Calculated properties

According to r²SCAN, Bi₂O₇Ru₂(100) [Fd3̄m, #227] (a half-occupied layer of Bi₂Ru₂ termination above O) has an average surface stress (f_xx + f_yy)/2 (positive in tension) of -2.4 N/m.

At the r²SCAN level, EuSn(001) [Cmcm, #63] (a half-occupied layer of EuSn termination above EuSn) shows an average surface stress (f_xx + f_yy)/2 (positive in tension) of 0.7 N/m.

According to r²SCAN, C₂CrSc(0001) [P6₃/mmc, #194] (a half-occupied layer of Sc termination above C) has an average surface stress (f_xx + f_yy)/2 (positive in tension) of 3.5 N/m.

According to r²SCAN, CaMg₂Ni₉(0001) [R3̄m, #166] (a half-occupied layer of Ni termination above Mg) has an average surface stress (f_xx + f_yy)/2 (positive in tension) of 1.2 N/m.